{"compound": "a-InZnO (In:Zn = 2:1)", "system": "In atom (bonded to 5 O; 3.12 Å from the defect) at interstitial H (charge -1; as a hydroxyl; nearest metals Zn at 2.4 Å, Zn at 2.5 Å, Zn at 2.5 Å, Zn at 2.6 Å and In at 3.0 Å)", "method": "HSE06 on r²SCAN geometries", "remark": "such values missed their lab check, which had only other elements; a learned potential made the glass; it may ionize in a larger cell; metals trap two of the electrons, and in HSE06 such forms are almost never as stable as charge +1", "C_Q (e²qQ/h) of ¹¹⁵In [MHz]": -322}
{"compound": "amorphous In-Zn oxide (In:Zn = 1:1)", "system": "In atom (bonded to 5 O at 2.08 to 2.28 Å), defect-free, quenched sample 5", "method": "r2SCAN", "remark": "such values missed their lab check, which had only other elements; a learned potential made the glass", "C_Q (e²qQ/h) of ¹¹⁵In [MHz]": 248, "η (EFG)": 0.36}
{"compound": "amorphous InGaZnO4", "system": "In atom (bonded to 6 O; 3.29 Å from the defect) at an O vacancy with one H 2.4 Å away (charge -1; as H on metal; the missing O was bonded to 3 In and 1 Ga; the metals nearest to the vacant site are Ga at 1.4 Å, In at 1.9 Å, In at 2.1 Å, In at 2.5 Å and Ga at 3.4 Å)", "method": "r2SCAN", "remark": "such values missed their lab check, which had only other elements; a learned potential made the glass; it may ionize in a larger cell; metals trap two of the electrons, and in HSE06 such forms are almost never as stable as charge +1", "C_Q (e²qQ/h) of ¹¹⁵In [MHz]": 235, "η (EFG)": 0.87}
{"compound": "amorphous indium gallium zinc oxide with an atomic ratio of In:Ga:Zn = 2:1:3", "system": "In atom (neighbours O at 2.06, 2.09, 2.21, 2.36 and 2.41 Å; H at 1.86 Å; nearest metal Zn at 3.11 Å; 1.86 Å from the defect) at interstitial H (charge -1; as H on metal; nearest metals In at 1.9 Å, In at 2.5 Å, In at 2.5 Å, Zn at 2.5 Å and Ga at 2.7 Å)", "method": "LAK on r²SCAN geometries", "remark": "such values missed their lab check, which had only other elements; a learned potential made the glass; usually not the lowest form at this charge", "C_Q (e²qQ/h) of ¹¹⁵In [MHz]": 338, "η (EFG)": 0.51}
{"compound": "amorphous In-Zn oxide (In:Zn = 5:1)", "system": "In atom (bonded to 5 O; 3.67 Å from the defect) at an O vacancy (charge +2; the missing O was bonded to 3 In; nearest metals In at 2.5 Å, In at 2.6 Å, In at 2.6 Å, In at 3.4 Å and In at 3.4 Å)", "method": "r2SCAN", "remark": "such values missed their lab check, which had only other elements; a learned potential made the glass", "C_Q (e²qQ/h) of ¹¹⁵In [MHz]": 168, "η (EFG)": 0.37}
{"compound": "amorphous In-Ga oxide (In:Ga = 1:1)", "system": "In atom (bonded to 6 O at 2.03 to 2.60 Å), defect-free, quenched sample 5", "method": "HSE06 on r²SCAN geometries", "remark": "such values missed their lab check, which had only other elements; a learned potential made the glass", "C_Q (e²qQ/h) of ¹¹⁵In [MHz]": 288}
{"compound": "a-InGaO (In:Ga = 3:1)", "system": "In atom (bonded to 5 O at 2.06 to 2.16 Å) (the lower in coupling of 2 such), pristine, quenched model 7", "method": "HSE06 on r²SCAN geometries", "remark": "such values missed their lab check, which had only other elements; a learned potential made the glass", "C_Q (e²qQ/h) of ¹¹⁵In [MHz]": 189}
{"compound": "a-InZnO (In:Zn = 1:2)", "system": "In atom (bonded to 6 O; 2.57 Å from the defect) at interstitial H (charge +1; as a hydroxyl; nearest metals Zn at 2.2 Å, Zn at 2.5 Å, In at 2.6 Å, In at 2.6 Å and In at 2.8 Å)", "method": "LAK on r²SCAN geometries", "remark": "such values missed their lab check, which had only other elements; a learned potential made the glass", "C_Q (e²qQ/h) of ¹¹⁵In [MHz]": -101}
{"compound": "amorphous indium gallium zinc oxide with an atomic ratio of In:Ga:Zn = 1:1:4", "system": "In atom (bonded to 5 O at 2.08 to 2.28 Å), pristine, quenched model 6", "method": "HSE06 on r²SCAN geometries", "remark": "such values missed their lab check, which had only other elements; a learned potential made the glass", "C_Q (e²qQ/h) of ¹¹⁵In [MHz]": 188}
{"compound": "a-InGaO (In:Ga = 1:5)", "system": "In atom (bonded to 6 O; to 5 O without the defect; 2.86 Å from the defect) at an O vacancy holding two H (charge +2; as one H on metal and a hydroxyl; the missing O was bonded to 1 In and 2 Ga; nearest metals Ga at 1.8 Å, Ga at 1.9 Å, In at 2.3 Å, Ga at 3.1 Å and Ga at 3.3 Å)", "method": "HSE06 on r²SCAN geometries", "remark": "such values missed their lab check, which had only other elements; a learned potential made the glass", "C_Q (e²qQ/h) of ¹¹⁵In [MHz]": -195}
{"compound": "amorphous In-Ga oxide (In:Ga = 2:1)", "system": "In atom (bonded to 5 O; 3.58 Å from the defect) at interstitial H (charge -1; as a hydroxyl; nearest metals In at 2.6 Å, In at 2.6 Å, Ga at 2.8 Å, Ga at 2.9 Å and In at 2.9 Å)", "method": "HSE06 on r²SCAN geometries", "remark": "such values missed their lab check, which had only other elements; a learned potential made the glass; it may ionize in a larger cell; metals trap two of the electrons, and in HSE06 such forms are almost never as stable as charge +1; includes a lasting rearrangement of the glass; the sign means little, as η is near 1", "C_Q (e²qQ/h) of ¹¹⁵In [MHz]": -108}
{"compound": "amorphous indium gallium zinc oxide with an atomic ratio of In:Ga:Zn = 4:1:1", "system": "In atom (bonded to 5 O; 2.61 Å from the defect) at an O vacancy holding one H (charge +1; as H on metal; the missing O was bonded to 2 In and 1 Ga; nearest metals Ga at 1.7 Å, In at 2.4 Å, In at 2.6 Å, In at 3.3 Å and In at 3.6 Å)", "method": "HSE06 on r²SCAN geometries", "remark": "such values missed their lab check, which had only other elements; a learned potential made the glass; the sign means little, as η is near 1", "C_Q (e²qQ/h) of ¹¹⁵In [MHz]": -236}
{"compound": "glassy In2O3", "system": "In atom (bonded to 5 O; 3.22 Å from the defect) at interstitial H (charge -1; as H on metal; nearest metals In at 1.7 Å, In at 3.1 Å, In at 3.1 Å, In at 3.2 Å and In at 3.5 Å)", "method": "r2SCAN", "remark": "such values missed their lab check, which had only other elements; a learned potential made the glass; usually not the lowest form at this charge; includes a lasting rearrangement of the glass", "C_Q (e²qQ/h) of ¹¹⁵In [MHz]": 364, "η (EFG)": 0.68}
{"compound": "amorphous In-Ga-Zn oxide (In:Ga:Zn = 1:2:1)", "system": "In atom (bonded to 5 O; 3.58 Å from the defect) at an O vacancy (charge 0; the missing O was bonded to 1 In and 2 Ga; nearest metals Ga at 1.5 Å, Ga at 1.6 Å, In at 2.3 Å, Zn at 2.9 Å and Zn at 2.9 Å)", "method": "HSE06 on r²SCAN geometries", "remark": "such values missed their lab check, which had only other elements; a learned potential made the glass", "C_Q (e²qQ/h) of ¹¹⁵In [MHz]": 292}
{"compound": "amorphous In-Ga-Zn oxide (In:Ga:Zn = 3:2:1)", "system": "In atom (bonded to 5 O; 3.86 Å from the defect) at an O vacancy holding one H (charge +1; as H on metal; the missing O was bonded to 2 In, 1 Ga and 1 Zn; nearest metals In at 2.0 Å, In at 2.1 Å, Ga at 2.7 Å, Zn at 2.9 Å and Zn at 3.0 Å)", "method": "LAK on r²SCAN geometries", "remark": "such values missed their lab check, which had only other elements; a learned potential made the glass", "C_Q (e²qQ/h) of ¹¹⁵In [MHz]": 217}
{"compound": "amorphous indium gallium zinc oxide with an atomic ratio of In:Ga:Zn = 3:1:1", "system": "In atom (bonded to 4 O at 2.02 to 2.12 Å), pristine, quenched model 7", "method": "r2SCAN", "remark": "such values missed their lab check, which had only other elements; a learned potential made the glass", "C_Q (e²qQ/h) of ¹¹⁵In [MHz]": -254, "η (EFG)": 0.57}
{"compound": "amorphous indium gallium zinc oxide with an atomic ratio of In:Ga:Zn = 5:1:6", "system": "In atom (with a share of the trapped electrons; neighbours O at 2.10, 2.13, 2.22 and 2.27 Å; nearest metal Zn at 2.84 Å; 2.43 Å from the defect) at an O vacancy holding one H (charge -1; as H on metal; the missing O was bonded to 1 In and 2 Zn; nearest metals Zn at 1.9 Å, Zn at 2.0 Å, In at 2.4 Å, In at 2.7 Å and Zn at 2.8 Å)", "method": "r2SCAN", "remark": "such values missed their lab check, which had only other elements; a learned potential made the glass; metals trap two of the electrons, and in HSE06 such forms are almost never as stable as charge +1", "C_Q (e²qQ/h) of ¹¹⁵In [MHz]": 197, "η (EFG)": 0.41}
{"compound": "amorphous indium gallium zinc oxide with an atomic ratio of In:Ga:Zn = 2:1:2", "system": "In atom (with a share of the trapped electrons; neighbours O at 2.11, 2.17, 2.22 and 2.31 Å; nearest metal In at 2.84 Å; 2.1 Å from the defect) at an O vacancy with one H 2.9 Å away (charge -1; as H on metal; the missing O was bonded to 2 Ga and 1 Zn; the metals nearest to the vacant site are In at 2.1 Å, In at 2.1 Å, Zn at 2.2 Å, Zn at 3.3 Å and Ga at 3.4 Å)", "method": "LAK on r²SCAN geometries", "remark": "such values missed their lab check, which had only other elements; a learned potential made the glass; it may ionize in a larger cell; metals trap two of the electrons, and in HSE06 such forms are almost never as stable as charge +1; includes a lasting rearrangement of the glass; the sign means little, as η is near 1", "C_Q (e²qQ/h) of ¹¹⁵In [MHz]": 94, "η (EFG)": 0.66}
{"compound": "amorphous indium gallium zinc oxide with an atomic ratio of In:Ga:Zn = 2:3:1", "system": "In atom (bonded to 5 O; 3.97 Å from the defect) at an O vacancy holding one H (charge -1; as H on metal; the missing O was bonded to 2 In, 1 Ga and 1 Zn; nearest metals In at 1.7 Å, Zn at 2.2 Å, Ga at 2.3 Å, In at 3.1 Å and Ga at 3.4 Å)", "method": "LAK on r²SCAN geometries", "remark": "such values missed their lab check, which had only other elements; a learned potential made the glass; it may ionize in a larger cell; metals trap two of the electrons, and in HSE06 such forms are almost never as stable as charge +1; the sign means little, as η is near 1", "C_Q (e²qQ/h) of ¹¹⁵In [MHz]": 216}
{"compound": "amorphous indium gallium zinc oxide with an atomic ratio of In:Ga:Zn = 1:4:1", "system": "In atom (bonded to 5 O; to 6 O without the defect; 3.90 Å from the defect) at an O vacancy holding one H (charge -1; as H on metal; the missing O was bonded to 1 In, 2 Ga and 1 Zn; nearest metals Ga at 1.7 Å, Zn at 2.1 Å, In at 2.3 Å, Ga at 2.6 Å and Ga at 3.4 Å)", "method": "LAK on r²SCAN geometries", "remark": "such values missed their lab check, which had only other elements; a learned potential made the glass; metals trap two of the electrons, and in HSE06 such forms are almost never as stable as charge +1; includes a lasting rearrangement of the glass", "C_Q (e²qQ/h) of ¹¹⁵In [MHz]": -246}
{"compound": "a-InZnO (In:Zn = 1:3)", "system": "In atom (neighbours O at 2.01, 2.02, 2.09 and 2.16 Å; nearest metal Zn at 2.98 Å; 2.45 Å from the defect) at an O vacancy (charge +2; the missing O was bonded to 2 In and 2 Zn; nearest metals In at 2.4 Å, In at 2.5 Å, Zn at 2.5 Å, Zn at 2.9 Å and Zn at 2.9 Å)", "method": "HSE06 on r²SCAN geometries", "remark": "such values missed their lab check, which had only other elements; a learned potential made the glass", "C_Q (e²qQ/h) of ¹¹⁵In [MHz]": 357, "η (EFG)": 0.66}
{"compound": "amorphous indium gallium zinc oxide with an atomic ratio of In:Ga:Zn = 5:1:3", "system": "In atom (bonded to 6 O; to 5 O without the defect; 3.60 Å from the defect) at interstitial H (charge -1; as H on metal; nearest metals Zn at 1.7 Å, Zn at 1.9 Å, In at 2.3 Å, Ga at 2.4 Å and Zn at 3.1 Å)", "method": "HSE06 on r²SCAN geometries", "remark": "such values missed their lab check, which had only other elements; a learned potential made the glass; usually not the lowest form at this charge", "C_Q (e²qQ/h) of ¹¹⁵In [MHz]": 153}
{"compound": "amorphous indium gallium zinc oxide with an atomic ratio of In:Ga:Zn = 10:1:1", "system": "In atom (bonded to 5 O; 3.56 Å from the defect) at an O vacancy holding one H (charge +1; as H on metal; the missing O was bonded to 3 In and 1 Ga; nearest metals Ga at 1.9 Å, In at 2.3 Å, In at 2.5 Å, In at 2.8 Å and In at 3.5 Å)", "method": "LAK on r²SCAN geometries", "remark": "such values missed their lab check, which had only other elements; a learned potential made the glass", "C_Q (e²qQ/h) of ¹¹⁵In [MHz]": -164}
{"compound": "a-InGaO (In:Ga = 1:2)", "system": "In atom (neighbours O at 2.10, 2.19, 2.20, 2.26 and 2.30 Å; H at 1.80 Å; nearest metal Ga at 3.03 Å; 1.8 Å from the defect) at an O vacancy with one H 2.3 Å away (charge -1; as H on metal; the missing O was bonded to 1 In and 3 Ga; the metals nearest to the vacant site are Ga at 1.6 Å, Ga at 1.7 Å, Ga at 2.3 Å, In at 2.7 Å and Ga at 3.3 Å)", "method": "LAK on r²SCAN geometries", "remark": "such values missed their lab check, which had only other elements; a learned potential made the glass; metals trap two of the electrons, and in HSE06 such forms are almost never as stable as charge +1", "C_Q (e²qQ/h) of ¹¹⁵In [MHz]": -250, "η (EFG)": 0.76}